Simulation summary

Ca2Hf3Ti3O14 (C2/c) by DFT (r2SCAN) => mass density 6.42 g/cm^3, energy above the convex hull of competing phases 19 meV atom⁻¹, atomization energy per atom 7.07 eV per atom
layered perovskite Sr2Nb2O7 (Cmc21) by DFT (r2SCAN) => mass density 5.14 g/cm^3, energy above the convex hull of competing phases -9 meV atom⁻¹, atomization energy per atom 6.50 eV per atom [expt.: density 5.206 g/cm³ (from XRD lattice parameters)]